Calculations on an Im-3m Nb(100) contact on I4_1/a CaMoO4(001) with r2SCAN+rVV10 with HSE06 band edges (remark: this method failed a lab check: a barrier's change between two metals on one substrate) yield a Schottky barrier to the conduction band of 0.344 eV and a Schottky barrier to the valence band of 4.48 eV.

Calculations on P63/mmc Nb2GaC(0001) on Fddd TiSi2(001) with r2SCAN+rVV10 yield a work of separation of 4.67 J/m^2, a shortest distance across the interface of 2.52 Å and a contact potential V_c of 1.06 eV.

Calculations on Pm-3m ScAl3(110) on P42/mnm SnO2(100) with r2SCAN+rVV10 with HSE06 band edges (remark: this method failed a lab check: a barrier's change between two metals on one substrate) yield a Schottky barrier to the conduction band of -0.469 eV and a Schottky barrier to the valence band of 3.32 eV.

Calculations on a Pnma NiGe(101) contact on I4/mmm Ca4P2O(101) with r2SCAN+rVV10 with HSE06 band edges (remark: this method failed a lab check: a barrier's change between two metals on one substrate) yield a Schottky barrier to the conduction band of 1.09 eV and a Schottky barrier to the valence band of 0.941 eV.

Calculations on the phosphorene/ZrNI vdW heterojunction with r2SCAN+rVV10 with HSE06 band edges (remark: this method failed a lab check: barrier for holes) yield a VBO (ZrNI relative to phosphorene) of -0.0180 eV.

With r2SCAN+rVV10, we obtain for R-3m PtCoO2(0001) grown on P-3m1 Ge2Sb2Te5(0001), fit 2 (remark: this method failed a lab check: work of separation) a work of separation of 2.66 J/m^2.

Calculations on the interface between a-Al0.8Si0.2O1.6 and 4H-SiC with r2SCAN (remark: a learned potential made the glass) yield a gate dielectric density of 2.62 g cm⁻³ and an ion-clamped dielectric constant of the insulator of 2.45.

Calculations on P-3m1 CaMg2As2(0001) on Fm-3m Xe(111) with r2SCAN+rVV10 with HSE06 band edges yield a VBO (CaMg2As2 relative to Xe) of 4.93 eV and a CBO (CaMg2As2 relative to Xe) of -0.201 eV.

Calculations on P4/mmm TiAl(110) grown on P4_12_12 TeO2(100) with r2SCAN+rVV10 (remark: this method failed a lab check: work of separation) yield a work of separation of 4.76 J/m^2.

With r2SCAN+rVV10, we obtain for Lu3BC3 (Cmcm) a total magnetic moment per atom of 0.00 μB per atom.

Calculations on Pnma Ca2SiO4(010) grown on Pna2_1 MgGeN2(010), fit 2 with r2SCAN+rVV10 yield a work of separation of 1.35 J/m^2, a shortest distance across the interface of 1.88 Å and an interface dipole barrier of -0.232 eV.

With r2SCAN+rVV10, we obtain for Fm-3m TbTe(100) grown on Fm-3m MgO(100) a shortest distance across the interface of 2.36 Å and an interface dipole barrier of 1.15 eV.

With r2SCAN+rVV10, we obtain for Bi2Se3 on CdPSe3 an areal binding energy of 13.2 meV Å⁻² and an interlayer spacing of 3.48 Å.

Calculations on BaSr7Ti8O24 (Pm-3m) with HSE06 yield a calculated band gap of 3.32 eV.

Calculations on the NiAl(110)/Mo2C(110) interface with r2SCAN+rVV10 yield a work of separation of 3.50 J/m^2, a metal–substrate work of adhesion W_a (not exceeding 2σ_metal) of 3.50 J/m^2, a wetting angle of 41.1 deg and an interfacial separation of 1.87 Å.

With r2SCAN+rVV10, we obtain for the MoSe2/GaSe vdW heterojunction an areal binding energy of 14.4 meV Å⁻², an interlayer spacing of 3.53 Å and an interfacial dipole step ΔV of 0.0365 eV.

With r2SCAN, we obtain for Nb2TiC2(0001) (R-3m, No. 166) a vacuum work function of 4.73 eV.

Calculations on a-HfO2 with a Zr3Ta metal gate with r2SCAN (remark: a learned potential made the glass) yield a work function Φ of the detached electrode of 3.41 eV and an unrelaxed interfacial separation energy per unit area of 3.66 J/m^2.

With r2SCAN+rVV10, we obtain for I-4 Ni3P(100) grown on P-4m2 AlInP2(100) [zincblende (110)] a shortest distance across the interface of 2.14 Å and an interface dipole barrier of -0.160 eV.

With r2SCAN, we obtain for CoZr on amorphous SiO2 (remark: a learned potential made the glass) an effective work function (EWF) of 3.42 eV, a work function Φ of the detached electrode of 3.18 eV and an unrelaxed interfacial separation energy per unit area of 2.06 J/m^2.

With r2SCAN+rVV10, we obtain for Fm-3m TiN(100) grown on Imma Zn2SnO4(001) [spinel (100)] a shortest distance across the interface of 2.15 Å and an interface dipole barrier of -0.893 eV.

Calculations on I41/a NbO2(100) on P42/mnm MgF2(100) with r2SCAN+rVV10 with HSE06 band edges yield a VBO (NbO2 relative to MgF2) of 6.21 eV and a CBO (NbO2 relative to MgF2) of -1.90 eV.

Calculations on Tl3Rh2Pr3 (P-62m, No. 189) with r2SCAN yield a weight gain in the first step of magnesium uptake of 4.5 %.

Calculations on R-3c ZnCO3(10-14) grown on P4/mmm K2PtCl4(001) with r2SCAN+rVV10 yield a work of separation of 0.166 J/m^2, a shortest distance across the interface of 2.83 Å and an interface dipole barrier of 0.355 eV.